DFT results

* Ca2InPt (P4/mmm, tetragonal): r²SCAN density of electronic states at εF 0.46 per eV per atom
* AuLaSrZn (F-43m, cubic): r²SCAN density of electronic states at εF 0.67 per eV per atom
* Ba4Bi5Sn2 (P2/m, monoclinic): r2SCAN+rVV10 density of electronic states at εF 0.46 per eV per atom
* LaYSbTe (R3m): r2SCAN+rVV10 density of electronic states at εF 0.42 per eV per atom
* In3Mg3Pt (P63/mmc, hexagonal): r²SCAN density of electronic states at εF 0.31 per eV per atom
* La8NiCu2 (C2/m): r²SCAN density of electronic states at εF 0.87 per eV per atom
* AgGa2Sr8 (Cm, monoclinic): r²SCAN density of electronic states at εF 0.71 per eV per atom
* LiNiNpS3 (P21/m): r²SCAN density of electronic states at εF 0.37 per eV per atom
* ZrFeCoGe2 (I-4m2): r²SCAN density of electronic states at εF 0.42 per eV per atom
* Fe2TiGa (Fm-3m): r²SCAN density of electronic states at εF 1.41 per eV per atom
* Ba3CoN3 (P63/m): r²SCAN density of electronic states at εF 0.15 per eV per atom
* CMg2Ni6 (P4/mmm, tetragonal): r²SCAN density of electronic states at εF 0.14 per eV per atom
* B5La2Os2Re (C2, monoclinic): r²SCAN density of electronic states at εF 0.19 per eV per atom
* Ag8Ga2Zn3 (C2/m, monoclinic): r²SCAN density of electronic states at εF 0.26 per eV per atom
* Ag2PdZn9 (P-1, triclinic): r²SCAN density of electronic states at εF 0.22 per eV per atom
* Nb6O21Sr7 (R-3, rhombohedral): r²SCAN density of electronic states at εF 0.12 per eV per atom
* CaGa5Pd3 (Cmcm, orthorhombic): r²SCAN density of electronic states at εF 0.29 per eV per atom
* CaPt7Si2Sr2 (R-3m, rhombohedral): r²SCAN density of electronic states at εF 0.33 per eV per atom
* HfPd4Al3 (R-3m): r²SCAN density of electronic states at εF 0.45 per eV per atom
* Ni9ScV2 (P4/mmm, tetragonal): r²SCAN density of electronic states at εF 0.77 per eV per atom
* Ga2Sc6Sn (Immm, orthorhombic): r²SCAN density of electronic states at εF 0.84 per eV per atom
* GaPdRu2Sc4 (R-3m, rhombohedral): r²SCAN density of electronic states at εF 0.35 per eV per atom
* CuLa2Pd (Amm2, orthorhombic): r²SCAN density of electronic states at εF 0.98 per eV per atom
* YZr5 (P-62m, hexagonal): r²SCAN density of electronic states at εF 0.69 per eV per atom